Compound; Case; Theory; Bader atomic charge of the Ru atom taking part in the reaction, at the transition state [e]; Bader atomic charge of the S atom taking part in the reaction, at the transition state [e]; Bader atomic charge of the Hf atom taking part in the reaction, at the transition state [e]; Bader atomic charge of the Cl atom taking part in the reaction, at the transition state [e]
clean (0001) surface of ruthenium; "reaction [C6H13S]* + HfCl4 → Cl* + [C6H13S]HfCl3* at a full inhibitor layer of hexanethiol (bound by HexSH → C6H13S* + ½ H2; 5.7 per nm²), less one molecule per cell,, simulation cell cross-section 1.57 nm²"; r²SCAN+rVV10; 0.12; -0.54; 2.20; -0.56